DFT results

## amorphous Sb18Ge15Se67
r2SCAN+rVV10 results
remark: a learned potential made the glass
electronic dielectric constant: 8.04
static dielectric constant: 14.8

## amorphous B65N35 at 2.547 g/cm³
r2SCAN+rVV10 results
remark: a learned potential made the glass
Young's modulus: 325.323 GPa
mean coordination: 3.948
mean bond length: 1.604 Å
formation energy: -0.542 eV/atom
pressure: 1.941 GPa